scalar-relativistic PBE0 gives a pair of neutral Li and Tc atoms in vacuum (lowest-energy spin-unrestricted solution found) (remark: unlike r2SCAN's) a number of unpaired electrons (n_α − n_β) at r = 1.4 Å of 2.
r²SCAN with half a core hole gives an O atom (of a hydroxyl; neighbours In at 2.18 Å (which has 6 O), In at 2.19 Å (6 O); H at 0.981 Å; 0.98 Å from the defect) at interstitial H (charge +1; as a hydroxyl; nearest metals In at 2.7 Å, In at 2.7 Å, In at 2.7 Å, Ga at 3.0 Å and In at 3.3 Å) in indium gallium oxide (amorphous, 1 In per 1 Ga) (1 eV smearing, energy calibration from the experimental ZnO peak position) (remark: not checked against measurements; a learned potential made the glass) an oxygen K-edge photoabsorption cross section at peak 1 of 2 of 0.78 Mb and a maximum cross-section σ_max of O K-edge absorption peak 2 of 2 of 1.54 Mb.
r²SCAN on r²SCAN+rVV10 geometries gives intact adsorbed MoF6 on bare a-InGaZnO4 surface (surface coverage 0.86 nm⁻²) (remark: one small patch, and a learned potential made the glass; partly dissociated, with a bond stretched by over 18%; a bond of the surface opens) a vacuum level (VL) shift due to the adsorbate, referenced to the adsorbate-free surface of 0.38 eV.
rev-vdW-DF2 predicts that the decomposition of surface-bound NHNH to 2 surface-bound NH fragments on the Rh(111) facet (remark: this method missed its lab check) has an E_a from the adsorbed reactant of 0.78 eV and an E_TS − E(gas-phase reactant) of -1.23 eV.